First-principles data

Ca4 Ge1 Se5 (I4); r²SCAN and r²SCAN+rVV10; refractive indices for light polarised (across c) 2.537; refractive indices for light polarised (along c) 2.540
germanium monosulfide (Imm2); r²SCAN and r²SCAN+rVV10; refractive indices for light polarised (along a) 2.950; refractive indices for light polarised (along b) 2.592; refractive indices for light polarised (along c) 2.961 [lab value: GeS (Pnma): refractive index 3.267 (at 589 nm)]
As4 S15 Sr9 (R3m); r²SCAN and r²SCAN+rVV10; refractive indices for light polarised (across c) 2.265; refractive indices for light polarised (along c) 2.238
Ag3 F3 Mo1 O3 (R3); r²SCAN; refractive indices for light polarised (across c) 2.177; refractive indices for light polarised (along c) 1.913
silver phosphate (R3c); r²SCAN; refractive indices for light polarised (across c) 2.042; refractive indices for light polarised (along c) 2.051 [lab value: Ag3PO4 (cubic H2_1, P-43n): refractive index 1.975 (at 589 nm); Ag3PO4 (cubic, H2_1 type): refractive index 1.975 (at 589 nm)]
InP3O9 (Cc); r²SCAN; refractive indices for light polarised (at θ = 20° from z and φ = 0° from x) 1.586; refractive indices for light polarised (along b) 1.599; refractive indices for light polarised (at θ = 70° from z and φ = 180° from x) 1.607
Mo1 Se1 Te1 (R3m); r²SCAN; refractive indices for light polarised (across c) 4.226; refractive indices for light polarised (along c) 2.812
Na2 Ni1 O2 (Cmc21); r²SCAN and r²SCAN+U; refractive indices for light polarised (along a) 2.210; refractive indices for light polarised (along b) 1.878; refractive indices for light polarised (along c) 1.884
Ba2 In1 S5 Sb1 (Cmc21); r²SCAN; refractive indices for light polarised (along a) 2.734; refractive indices for light polarised (along b) 2.439; refractive indices for light polarised (along c) 2.438
Ag2S3 (Fdd2); r²SCAN; refractive indices for light polarised (along a) 2.978; refractive indices for light polarised (along b) 2.584; refractive indices for light polarised (along c) 2.398
Al1 Te3 Y1 (Ama2); r²SCAN; refractive indices for light polarised (along a) 2.698; refractive indices for light polarised (along b) 2.316; refractive indices for light polarised (along c) 2.708
Ag2 Cd1 Ga2 S8 Zn3 (P1); r²SCAN; refractive indices for light polarised (at θ = 76° from z and φ = 89° from x) 2.382; refractive indices for light polarised (at θ = 16° from z and φ = −63° from x) 2.391; refractive indices for light polarised (at θ = 83° from z and φ = −179° from x) 2.413